DFT results

Crystal	Method	Remark	Helper saddle energy (nitride) [eV]	Energy of the helper-assisted saddle point on oxide [eV]
HF + CF₃COOH (T = 140 °C, p = 10000 Pa)	B3LYP-D3(BJ)	the pressure is the additive's, beside 1,000 Pa of HF	-0.45	0.26